First-principles data

We ran r2SCAN+rVV10 shifted to the HSE06 gap on AgGaCl4 (space group P-42c) and found that its direct optical absorption onset E_onset at 1 μm⁻¹ is 4.70 eV, its calculated offset of the absorption onset above the band gap is 0.05 eV, its direct optical absorption onset E_onset at 10 μm⁻¹ is 5.69 eV, its direct absorption coefficient at 589 nm is 0.00 per μm and its ideal solar cell efficiency η (thickness L = 0.5 μm, direct absorption) is 0.0 %.

We ran r2SCAN+rVV10 shifted to the HSE06 gap on CsTl2SbBr6 (space group R3) and found that its direct optical absorption onset E_onset at 1 μm⁻¹ is 3.55 eV, its calculated offset of the absorption onset above the band gap is 0.06 eV, its direct optical absorption onset E_onset at 10 μm⁻¹ is 3.60 eV, its direct absorption coefficient at 589 nm is 0.00 per μm and its ideal solar cell efficiency η (thickness L = 0.5 μm, direct absorption) is 1.0 %.

When C21H15NS (space group P-1) is calculated with r2SCAN+rVV10 shifted to the HSE06 gap, the direct optical absorption onset E_onset at 1 μm⁻¹ is 2.95 eV, the calculated offset of the absorption onset above the band gap is 0.06 eV, the direct optical absorption onset E_onset at 10 μm⁻¹ is 3.00 eV, the direct absorption coefficient at 589 nm is 0.00 per μm and the ideal solar cell efficiency η (thickness L = 0.5 μm, direct absorption) is 5.0 %.

We ran r2SCAN+rVV10 shifted to the HSE06 gap on Na3Ac2BiS6 (space group C2/m) and found that its direct optical absorption onset E_onset at 1 μm⁻¹ is 3.87 eV, its calculated offset of the absorption onset above the band gap is 0.28 eV, its direct optical absorption onset E_onset at 10 μm⁻¹ is 3.92 eV, its direct absorption coefficient at 589 nm is 0.00 per μm and its ideal solar cell efficiency η (thickness L = 0.5 μm, direct absorption) is 0.1 %.

When RbVF4 (space group C2/c) is calculated with r2SCAN+U shifted to the HSE06 gap, the direct optical absorption onset E_onset at 1 μm⁻¹ is 3.57 eV, the calculated offset of the absorption onset above the band gap is 0.06 eV, the direct optical absorption onset E_onset at 10 μm⁻¹ is 3.62 eV, the direct absorption coefficient at 589 nm is 0.00 per μm and the ideal solar cell efficiency η (thickness L = 0.5 μm, direct absorption) is 0.8 %.

When Na4Y3InO8 (space group R-3m) is calculated with r2SCAN shifted to the HSE06 gap, the direct optical absorption onset E_onset at 1 μm⁻¹ is 4.62 eV, the calculated offset of the absorption onset above the band gap is 0.14 eV, the direct optical absorption onset E_onset at 10 μm⁻¹ is 5.48 eV, the direct absorption coefficient at 589 nm is 0.00 per μm and the ideal solar cell efficiency η (thickness L = 0.5 μm, direct absorption) is 0.0 %.

We ran r2SCAN+rVV10 shifted to the HSE06 gap on Bi5O7F (space group P-1) and found that its direct optical absorption onset E_onset at 1 μm⁻¹ is 3.96 eV, its calculated offset of the absorption onset above the band gap is 0.28 eV, its direct optical absorption onset E_onset at 10 μm⁻¹ is 4.15 eV, its direct absorption coefficient at 589 nm is 0.00 per μm and its ideal solar cell efficiency η (thickness L = 0.5 μm, direct absorption) is 0.1 %.

We ran r2SCAN+U shifted to the HSE06 gap on FePaF6 (space group Immm) and found that its direct optical absorption onset E_onset at 1 μm⁻¹ is 5.08 eV, its calculated offset of the absorption onset above the band gap is 1.49 eV, its direct optical absorption onset E_onset at 10 μm⁻¹ is 5.84 eV, its direct absorption coefficient at 589 nm is 0.00 per μm and its ideal solar cell efficiency η (thickness L = 0.5 μm, direct absorption) is 0.0 %.

When K2BaCeF8 (space group I-4m2) is calculated with r2SCAN shifted to the HSE06 gap, the direct optical absorption onset E_onset at 1 μm⁻¹ is 4.84 eV, the calculated offset of the absorption onset above the band gap is 0.05 eV, the direct optical absorption onset E_onset at 10 μm⁻¹ is 5.01 eV, the direct absorption coefficient at 589 nm is 0.00 per μm and the ideal solar cell efficiency η (thickness L = 0.5 μm, direct absorption) is 0.0 %.

We ran r2SCAN shifted to the HSE06 gap on LiInGe2O6 (space group C2/c) and found that its direct optical absorption onset E_onset at 1 μm⁻¹ is 4.68 eV, its calculated offset of the absorption onset above the band gap is 0.25 eV, its direct optical absorption onset E_onset at 10 μm⁻¹ is 5.58 eV, its direct absorption coefficient at 589 nm is 0.00 per μm and its ideal solar cell efficiency η (thickness L = 0.5 μm, direct absorption) is 0.0 %.

We ran r2SCAN shifted to the HSE06 gap on CaPuV2O8 (space group I-4m2) and found that its direct optical absorption onset E_onset at 1 μm⁻¹ is 3.28 eV, its calculated offset of the absorption onset above the band gap is 0.01 eV, its direct optical absorption onset E_onset at 10 μm⁻¹ is 3.41 eV, its direct absorption coefficient at 589 nm is 0.00 per μm and its ideal solar cell efficiency η (thickness L = 0.5 μm, direct absorption) is 2.3 %.

We ran r2SCAN+rVV10 shifted to the HSE06 gap on C16H19N2Sb (space group P-1) and found that its direct optical absorption onset E_onset at 1 μm⁻¹ is 3.05 eV, its calculated offset of the absorption onset above the band gap is 0.03 eV, its direct optical absorption onset E_onset at 10 μm⁻¹ is 3.09 eV, its direct absorption coefficient at 589 nm is 0.00 per μm and its ideal solar cell efficiency η (thickness L = 0.5 μm, direct absorption) is 2.4 %.

When Nd(S2O7)(HSO4) (space group P2_1/c) is calculated with r2SCAN shifted to the HSE06 gap (remark: 4f levels left out), the direct optical absorption onset E_onset at 1 μm⁻¹ is 7.59 eV, the calculated offset of the absorption onset above the band gap is 0.11 eV, the direct optical absorption onset E_onset at 10 μm⁻¹ is 7.84 eV, the direct absorption coefficient at 589 nm is 0.00 per μm and the ideal solar cell efficiency η (thickness L = 0.5 μm, direct absorption) is 0.0 %.

When Cs2TmLuS4 (space group P-3m1) is calculated with r2SCAN+rVV10 shifted to the HSE06 gap (remark: 4f levels left out), the direct optical absorption onset E_onset at 1 μm⁻¹ is 3.87 eV, the calculated offset of the absorption onset above the band gap is 0.83 eV, the direct optical absorption onset E_onset at 10 μm⁻¹ is 4.01 eV, the direct absorption coefficient at 589 nm is 0.00 per μm and the ideal solar cell efficiency η (thickness L = 0.5 μm, direct absorption) is 0.1 %.

We ran r2SCAN shifted to the HSE06 gap on RbClF4 (space group I4/mcm) and found that its direct optical absorption onset E_onset at 1 μm⁻¹ is 5.97 eV, its calculated offset of the absorption onset above the band gap is 0.44 eV, its direct optical absorption onset E_onset at 10 μm⁻¹ is 6.55 eV, its direct absorption coefficient at 589 nm is 0.00 per μm and its ideal solar cell efficiency η (thickness L = 0.5 μm, direct absorption) is 0.0 %.

We ran r2SCAN+rVV10 shifted to the HSE06 gap on Rb3KW2S8 (space group P-3m1) and found that its direct optical absorption onset E_onset at 1 μm⁻¹ is 3.12 eV, its calculated offset of the absorption onset above the band gap is 0.18 eV, its direct optical absorption onset E_onset at 10 μm⁻¹ is 3.19 eV, its direct absorption coefficient at 589 nm is 0.00 per μm and its ideal solar cell efficiency η (thickness L = 0.5 μm, direct absorption) is 3.4 %.

When MnSnF4 (space group P-1) is calculated with r2SCAN+U shifted to the HSE06 gap, the direct optical absorption onset E_onset at 1 μm⁻¹ is 4.72 eV, the calculated offset of the absorption onset above the band gap is 0.42 eV, the direct optical absorption onset E_onset at 10 μm⁻¹ is 5.03 eV, the direct absorption coefficient at 589 nm is 0.00 per μm and the ideal solar cell efficiency η (thickness L = 0.5 μm, direct absorption) is 0.0 %.

When AgCoRhF6 (space group P312) is calculated with r2SCAN+U shifted to the HSE06 gap, the direct optical absorption onset E_onset at 1 μm⁻¹ is 3.76 eV, the calculated offset of the absorption onset above the band gap is 0.01 eV, the direct optical absorption onset E_onset at 10 μm⁻¹ is 3.90 eV, the direct absorption coefficient at 589 nm is 0.00 per μm and the ideal solar cell efficiency η (thickness L = 0.5 μm, direct absorption) is 0.4 %.

When Ca2SiS4 (space group Fddd) is calculated with r2SCAN shifted to the HSE06 gap, the direct optical absorption onset E_onset at 1 μm⁻¹ is 4.29 eV, the calculated offset of the absorption onset above the band gap is 0.56 eV, the direct optical absorption onset E_onset at 10 μm⁻¹ is 4.99 eV, the direct absorption coefficient at 589 nm is 0.00 per μm and the ideal solar cell efficiency η (thickness L = 0.5 μm, direct absorption) is 0.0 %.

We ran r2SCAN shifted to the HSE06 gap on Na2Mg(SeO4)2·2H2O (space group P-1) and found that its direct optical absorption onset E_onset at 1 μm⁻¹ is 6.38 eV, its calculated offset of the absorption onset above the band gap is 0.47 eV, its direct optical absorption onset E_onset at 10 μm⁻¹ is 6.97 eV, its direct absorption coefficient at 589 nm is 0.00 per μm and its ideal solar cell efficiency η (thickness L = 0.5 μm, direct absorption) is 0.0 %.

When La3MgGaSe7 (space group P6_3) is calculated with r2SCAN+rVV10 shifted to the HSE06 gap, the direct optical absorption onset E_onset at 1 μm⁻¹ is 3.15 eV, the calculated offset of the absorption onset above the band gap is 0.37 eV, the direct optical absorption onset E_onset at 10 μm⁻¹ is 3.42 eV, the direct absorption coefficient at 589 nm is 0.00 per μm and the ideal solar cell efficiency η (thickness L = 0.5 μm, direct absorption) is 3.0 %.

We ran r2SCAN+rVV10 shifted to the HSE06 gap on C16H26O2S2 (space group P-1) and found that its direct optical absorption onset E_onset at 1 μm⁻¹ is 4.66 eV, its calculated offset of the absorption onset above the band gap is 0.02 eV, its direct optical absorption onset E_onset at 10 μm⁻¹ is 4.85 eV, its direct absorption coefficient at 589 nm is 0.00 per μm and its ideal solar cell efficiency η (thickness L = 0.5 μm, direct absorption) is 0.0 %.

When C17H14ClFN2O (space group P-1) is calculated with r2SCAN+rVV10 shifted to the HSE06 gap, the direct optical absorption onset E_onset at 1 μm⁻¹ is 3.71 eV, the calculated offset of the absorption onset above the band gap is 0.03 eV, the direct optical absorption onset E_onset at 10 μm⁻¹ is 3.71 eV, the direct absorption coefficient at 589 nm is 0.00 per μm and the ideal solar cell efficiency η (thickness L = 0.5 μm, direct absorption) is 0.5 %.

When M-neodymium orthotantalate is calculated with r2SCAN shifted to the HSE06 gap (remark: 4f levels left out), the direct optical absorption onset E_onset at 1 μm⁻¹ is 5.94 eV, the calculated offset of the absorption onset above the band gap is 0.25 eV, the direct optical absorption onset E_onset at 10 μm⁻¹ is 6.25 eV, the direct absorption coefficient at 589 nm is 0.00 per μm and the ideal solar cell efficiency η (thickness L = 0.5 μm, direct absorption) is 0.0 %.